DFT results

1. Hg2ZnTe3 (Cmc21, No. 36): Stillinger-Weber (force field) (remark: without LO-TO splitting) highest optical phonon frequency at Γ 261 cm^-1
2. BiS2 (C2/m, No. 12), at 4 GPa: r²SCAN atomic volume 22.5 A^3/atom
3. Ga2In2P3As (Pm, No. 6), +1.5% biaxial strain in the (001) plane: r²SCAN conduction-band effective mass 0.08 m_e
4. Mn2CrGeS6 (R3): PBEsol atomic volume 15.6 A^3/atom